Simulation summary

[G0W0 from r2SCAN (with r2SCAN's spin-orbit coupling added)] Mg2CdZn2Se5 [Imm2]: calculated least direct gap by G0W0 with spin-orbit coupling = 2.83 eV, calculated excess of the least direct gap over the band gap by G0W0 with spin-orbit coupling = 0.00 eV
[r2SCAN+rVV10] rhombohedral ZrY3N4 [R-3m, rhombohedral]: net magnetic moment = 0.00 μB/atom
[r²SCAN] hexagonal Ta3SiC2 [P6_3/mmc, hexagonal], (10-12) face: work function = 3.96 eV
[HSE] monoclinic Sn2Be2As3P [C2, monoclinic]: energy of the cheapest swap of two unlike atoms = 1.01 eV